Calculated properties

crystal	space group	theory	Ir quadrupolar coupling magnitude [MHz]	highest Ir NQR frequency [MHz]
6H-perovskite Ir$_2$LaBa$_3$O$_9$	-	r2SCAN meta-GGA	615	308
IrBaSi$_2$	R$\bar{3}$m	r2SCAN meta-GGA	493	247
Co2Ni5Ir2	P-1	r2SCAN meta-GGA	33.8	17.2
La2Rh3IrSn4	P-4m2	r2SCAN meta-GGA	14.1	7.03